Calculated properties

compound & space group & case & method & remark & result \\
\hline
CoAl$_{3}$ & No. 136 & - & PET-OMat-S (machine-learned potential) & without LO-TO splitting & highest-frequency Γ mode without LO–TO splitting 421 1/cm \\
silicon(IV) selenide (SiSe$_{2}$) & No. 115 & nanosheet, number of layers: 2 & HSE06+D3 & - & electron affinity χ 3.4 eV \\
TaCo(1 1 0) surface & No. 63 & 8.5 Å thick film & hybrid DFT (HSE06) & - & theoretical E$_{gap}$ 0.0 eV \\
In$_{6}$Te$_{2}$Se$_{3}$S & No. 156 & - & rev-vdW-DF2 & - & theoretical highest occupied to lowest unoccupied eigenvalue gap 0.114 eV \\